## HfSeS (F-43m)
DFT-r2SCAN results
enthalpy of formation: -1.67 eV per atom

## USb2O6 (P-3m1)
r2SCAN+rVV10 results
enthalpy of formation: -2.11 eV per atom

## RbCuSe (I41/amd)
r2SCAN+rVV10 results
enthalpy of formation: -0.79 eV per atom

## thortveitite-type In2O7Si2
DFT-HSE06 results
enthalpy of formation: -2.35 eV per atom

## As2NbSc (I4_1/amd)
DFT-r2SCAN results
enthalpy of formation: -0.97 eV per atom

## B2KNaO4 (R-3)
DFT-r2SCAN results
enthalpy of formation: -2.44 eV per atom

## NbS2Cl2 (C2/c)
r2SCAN+rVV10 results
enthalpy of formation: -1.28 eV per atom

## AcBiTe (I4/mmm)
DFT-r2SCAN results
enthalpy of formation: -1.43 eV per atom